Calculated properties

Formula; Symmetry; Case; Theory; Remark; Result
NiSi2; Fm-3m; randomly placed P atoms on Si sites, 5.8 per 100 lattice sites, or 9% of the Si sites; DFT-PBEsol; -; "closest P···P contact 2.75 Å; minimum P–Ni nearest-neighbor distance 2.31 Å; minimum P–Si nearest-neighbor distance 2.62 Å; closest Ni···Ni contact 3.76 Å; minimum Ni–Si nearest-neighbor distance 2.31 Å; closest Si···Si contact 2.64 Å"
a-Cu65P35; -; formed by rapid cooling of the melt; DFT-PBEsol; a learned potential made the glass; "P–P distance of closest approach 2.14 Å; d_min(P–Cu) 2.16 Å; Cu–Cu distance of closest approach 2.39 Å"
W; Im-3m; randomly distributed substitutional P on W sites, c = 12.0/100 per lattice site; DFT-PBEsol; -; "closest P···P contact 2.69 Å; minimum P–W nearest-neighbor distance 2.38 Å; closest W···W contact 2.56 Å"